Compound & Case & Method & Remark & ⁶⁷Zn quadrupole coupling constant (C_Q) [MHz] & η$_{Q}$ \\
\hline
a-Ga-Zn-O (cation ratio Ga:Zn = 1:5) & Zn atom (bonded to 4 O; 1.55 Å from the defect) at an O vacancy (charge +2; the missing O was bonded to 4 Zn; nearest metals Zn at 1.6 Å, Zn at 1.9 Å, Zn at 2.2 Å, Zn at 2.5 Å and Zn at 3.1 Å) & r2SCAN meta-GGA & such values missed their lab check; a learned potential made the glass; includes a lasting rearrangement of the glass & 36.8 & 0.44 \\